DFT (PBEsol) gives CGSe (CuGaSe2) in I-42d (on the lattice of CuGaS2) a ⟨dNN⟩ of 2.268 Å and an average of the 4 shortest interatomic distances from the Se site of 2.282 Å.

DFT (PBE) predicts that gallium(III) antimonide (GaSb) (on the lattice of GaBi) has a ⟨dNN⟩ of 2.794 Å and an average of the 4 shortest interatomic distances from the Sb site of 2.794 Å.

DFT (PBEsol) gives an isolated sheet of HfSnS2Se2 (+3% biaxial strain in its plane) a ⟨dNN⟩ of 2.610 Å, a geometric thickness (center to center of the outermost atoms) of 3.175 Å, a shortest bond length from S to its first coordination sphere of 2.566 Å and a first-shell S bond distance (max.) of 2.607 Å.

DFT (PBEsol) predicts that an isolated sheet of WReO6 has a ⟨dNN⟩ of 1.810 Å, a geometric thickness (center to center of the outermost atoms) of 6.273 Å, a lattice parameter a of 3.742 Å, a lattice parameter b of 3.769 Å and an average of the 5 shortest interatomic distances from the Re site of 1.866 Å.

PBE+D3(BJ) gives SnSSe in P-3m1 (on the lattice of WSSe) a ⟨dNN⟩ of 2.578 Å and an average of the 6 shortest interatomic distances from the Sn site of 2.763 Å.

DFT (PBE) predicts that Ti7TaSiC3 in Cm (+4.5% shear strain between [001] and [010]) has a ⟨dNN⟩ of 2.135 Å, a shortest bond length from Ta to its first coordination sphere of 2.124 Å and a first-shell Ta bond distance (max.) of 2.141 Å.

DFT (PBE) predicts that B20 manganese silicide (-1.5% biaxial strain in the (001) plane, other dimensions held) has a ⟨dNN⟩ of 2.268 Å, a shortest bond length from Si to its first coordination sphere of 2.268 Å and a first-shell Si bond distance (max.) of 2.790 Å.

DFT (PBE) gives L12 PtPd3 in Pm-3m (on the lattice of MnPd3) a ⟨dNN⟩ of 2.773 Å and an average of the 12 shortest interatomic distances from the Pt site of 2.773 Å.

DFT (PBE) gives TiNb2TaC4 in P2/m (+2.4% biaxial strain in the (100) plane, other dimensions held) a ⟨dNN⟩ of 2.251 Å, a shortest bond length from Ti to its first coordination sphere of 2.242 Å and a first-shell Ti bond distance (max.) of 2.245 Å.

DFT (PBEsol) predicts that Ba3Sc2O6 in I4/mmm (on the lattice of Ba3In2O6) has a ⟨dNN⟩ of 2.226 Å and an average of the 5 shortest interatomic distances from the Sc site of 2.091 Å.

DFT (PBEsol) gives BaPd2CSe in P4mm (+2% biaxial strain in the (100) plane, other dimensions held) a ⟨dNN⟩ of 2.469 Å and a first-shell Ba bond distance (max.) of 3.405 Å.

DFT (PBE) gives ordered Cd0.25Zn0.75Se0.125S0.625Te0.25 in Cmm2 (+2% biaxial strain in the (001) plane, other dimensions held) a ⟨dNN⟩ of 2.489 Å, a shortest bond length from Cd to its first coordination sphere of 2.597 Å and a first-shell Cd bond distance (max.) of 2.672 Å.